{"formula": "monoclinic hafnium(IV) oxide", "sg": "P2_1/c, no. 14", "case": "As on the Hf site, charge -2, spin 1/2, about C1 symmetry, nucleus: O with 2 Hf at 1.96 to 1.97 Å, 2.6 Å from the atom with the most spin", "xc": "HSE06", "remark": "this charge is never the stable one", "net p-electron spin within the atom's projector augmented-wave sphere [electrons]": 0.024}
{"formula": "α-aluminum(III) oxide", "case": "H-H pair (H_i–H_i), charge -1, spin 1/2, about C1 symmetry, nucleus: O with 4 Al at 1.88 to 1.98 Å and 1 H at 2.01 Å, 2.01 Å from the atom with the most spin", "xc": "HSE06", "remark": "this charge is never the stable one", "net p-electron spin within the atom's projector augmented-wave sphere [electrons]": 0.045}
{"formula": "alpha-quartz silicon(IV) oxide", "sg": "P3_221, no. 154", "case": "Cu-N pair (Cu_i–N_O), charge -1, spin 1/2, about C1 symmetry, nucleus: O with 2 Si at 1.59 to 1.65 Å, 3.7 Å from the atom with the most spin", "xc": "HSE06", "remark": "this charge is never the stable one", "net p-electron spin within the atom's projector augmented-wave sphere [electrons]": 0.004}
{"formula": "beta-trisilicon tetranitride", "case": "Sb on the N site, charge -3, spin 1/2, on the N site with 3 Si at a mean 1.74 Å, about C1 symmetry, nucleus: N with 3 Si at 1.71 to 1.78 Å, 4.25 Å from the atom with the most spin", "xc": "HSE06", "remark": "this charge is never the stable one", "net p-electron spin within the atom's projector augmented-wave sphere [electrons]": 0.022}
{"formula": "monoclinic ZrO2", "sg": "P21/c", "case": "Si on Zr's site, charge +1, spin 1/2, about C1 symmetry, nucleus: O with 3 Zr at 2.07 to 2.18 Å and 1 O at 2.38 Å, 2.38 Å from the atom with the most spin", "xc": "HSE06", "net p-electron spin within the atom's projector augmented-wave sphere [electrons]": 0.138}
{"formula": "indium gallium zinc oxide (InGaZnO4)", "sg": "P2/m, no. 10", "case": "N-Al pair (N_O–Al_Ga), Ga and Zn ordered in rows, charge +2, spin 1/2, on the O site with 2 Ga and 2 Zn at a mean 1.99 Å, about Cs symmetry, nucleus: N with 1 O at 1.37 Å, 1 Al at 1.85 Å and 2 Zn at 2.11 to 2.12 Å, part of the defect and with the most spin", "xc": "HSE06", "net p-electron spin within the atom's projector augmented-wave sphere [electrons]": 0.353}